First-principles data

## AuBe [P2_13, no. 198], (110) face, terminated by Be over AuBe
DFT-r2SCAN results
surface energy: 1.39 J/m²

## Zn2SnSe4 [I-42m], (100) surface, ending in 2 Se over Zn2Sn
r²SCAN+rVV10 results
surface energy: 0.51 J/m²

## wurtz-stannite Ag2CdGeS4, (010) face, terminated by Ag2S2 over GeS
DFT-r2SCAN results
surface energy: 0.21 J/m²

## BaCrS2 [P4/nmm, no. 129], (100) face, terminated by BaCrS2 over BaCrS2
DFT-r2SCAN results
surface energy: 0.65 J/m²

## ordered LaAu2Ge0.5Si1.5 [P-4m2, no. 115], (112) face, terminated by AuSi over La2Au2GeSi
DFT-r2SCAN results
surface energy: 0.92 J/m²

## Ga2S3 [Imm2], (110) surface, ending in S over Ga
DFT-r2SCAN results
surface energy: 0.45 J/m²

## Cs2CrO4 [Pnma, no. 62], (101) face, terminated by 2 O over Cs
DFT-r2SCAN results
surface energy: 0.26 J/m²

## PdRhO2 [R-3m], (10-11) surface, ending in half a plane of Pd over O
DFT-r2SCAN results
surface energy: 1.57 J/m²

## Ca2AlSbO6 [P2_1/c, no. 14], (010) face, terminated by 2 O over Ca
DFT-r2SCAN results
surface energy: 1.67 J/m²

## Na2RuO3 [C2/c, no. 15], (111) face, terminated by O over O
DFT-r2SCAN results
surface energy: 1.16 J/m²

## TiVP [Pnma], (210) surface, ending in P over Ti
DFT-r2SCAN results
surface energy: 2.15 J/m²

## Hg2Cd [I4/mmm, no. 139], (101) face, terminated by Hg over Cd
DFT-r2SCAN results
surface energy: 0.43 J/m²

## C15 HfFe2, (100) face, terminated by a half layer of Hf over 2 Fe
DFT-r2SCAN results
surface energy: 2.74 J/m²

## Cr4AlB6 [Cmmm, no. 65], (001) face, terminated by a half layer of Cr over AlB6
DFT-r2SCAN results
surface energy: 3.08 J/m²

## TaH2 [Fm-3m, no. 225], (110) face, terminated by TaH2 over TaH2
DFT-r2SCAN results
surface energy: 1.67 J/m²

## Mg2TaN3 [C2/c, no. 15], (100) face, terminated by MgN over TaN
DFT-r2SCAN results
surface energy: 1.88 J/m²